Computed values

bond scission in cyclo[C(C(C)(CH2))CCHC(CH3)(O)CHCH]* that forms cyclo[C(C(C)(CH2))CCC(CH3)(O)CHCH]* and an adatom of H on Ru(10-11) | r2SCAN+rVV10//rev-vdW-DF2 (remark: not checked against measurements) | energy of reaction with all species adsorbed separately: -0.16 eV
Mo(110) with 8.0 F per nm² on its terrace, etch step *MoF4 + *F → MoF5(g) (the Mo is an adatom, and takes F from the terrace), 1.12 nm² cell | rev-vdW-DF2//r2SCAN+rVV10 (remark: not checked against measurements; its electronic state is in doubt) | energy of reaction forming the adsorbed product, lowest-energy structure found: 0.34 eV